CaNiZnGe2 (I-4m2, #119) by r2SCAN → ρ 5.93 g/cm3, E_compound − E_competing phases 18 meV/atom, cohesion energy 3.65 eV/atom, electronic DOS g(E_F) 0.40 per eV per atom
NaZnAs (Pnma, #62) by r2SCAN+rVV10 → cell volume per atom 18.9 A^3/atom
ThNi2Si2 (I4/mmm, #139) by r2SCAN → ρ 8.54 g/cm3, E_compound − E_competing phases 14 meV/atom, cohesion energy 5.77 eV/atom, electronic DOS g(E_F) 0.51 per eV per atom; vs experiment: density 8.49 g/cm³ (ThCr2Si2 type, X-ray density, X-ray diffraction)
Cs2AgBiI6 (I4/m, #87) by r2SCAN, of the electrons alone, at long wavelengths → refractive index (RI) 2.382, birefringence 0.032